First-principles data

r2SCAN predicts that monoclinic KNa₂B₃O₆ (Cc) has a formation energy from the elements of -2.43 eV atom⁻¹.
r2SCAN predicts that K2Hf2P3F (R-3m) has a calculated electronic band gap of 0.00 eV.
r2SCAN+rVV10 predicts that CsBeH3 (Pnma) has a calculated electronic band gap of 4.46 eV.
the Bethe-Salpeter equation (on r2SCAN's bands) predicts that rhombohedral Zn(OH)F (R3m) has a lowest singlet exciton binding energy from the Bethe–Salpeter equation of 0.823 eV, an energy of the first bright exciton relative to the lowest singlet exciton of 0.000 meV, a total oscillator strength density of the lowest-lying bright exciton of 0.68 per nm³, an oscillator strength f of the lowest-energy bright exciton, maximized over light polarization of 1.0 per nm³ and an energy of the lowest singlet exciton relative to the lowest triplet of 114.9 meV.
HSE06 gives rhombohedral CdAlSbS (R3m) a calculated electronic band gap of 1.05 eV.
PBEsol predicts that tetragonal NaNiAs (P4/nmm) has a cell volume per atom of 17.6 Å³/atom.
r2SCAN+rVV10 predicts that monoclinic Y₄CdCl₁₂ (C2/m) has a formation energy from the elements of -2.49 eV atom⁻¹.
r2SCAN gives monoclinic Ga₂GeS₅ (Cm) a formation energy from the elements of -0.50 eV atom⁻¹.
r2SCAN gives cubic Ni₂AlSi₃ (Pn-3m) a cell volume per atom of 13.2 Å³/atom.
HSE06 predicts that orthorhombic CdI₂ (Pmma) has a calculated electronic band gap of 2.53 eV. Measurements on CdI2 (phase not stated) find a band gap of 3.48 eV.
phonons alone in PBEsol, at 300 K gives orthorhombic CeNi₄Ga (Cmmm) an electron mean free path λ (300 K) of 4.6 nm.
r2SCAN+rVV10 predicts that NaOH (P21/c) has a formation energy from the elements of -1.47 eV atom⁻¹. In the lab, NaOH (rhombic, Cmcm) shows a formation enthalpy of -425 kJ/mol (298 K).